First-principles data

Compound & Space group & Case & Theory & Remark & Result \\
\hline
Ta5C2N3 & Cm, No. 8 & - & HSE & - & electronic DOS in a window of about ±0.4 eV centered on the Fermi energy 0.387 states/eV per atom \\
Ni2AlP & P21/c & (001) surface, 7.8 Å film & vdW-DF3-opt1 & - & calculated bandgap energy 0.00 eV \\
Ni13Cu3 & Amm2 & Li substituting for Ni (site 2 of 7), 1 in 26 & BEEF-vdW & doubtful: it includes the strain energy of another functional's geometry & substitutional energy -0.09 eV \\
Ag3As2O8 & P-1, No. 2 & - & r²SCAN & - & electronic DOS in a window of about ±0.4 eV centered on the Fermi energy 0.316 states/eV per atom \\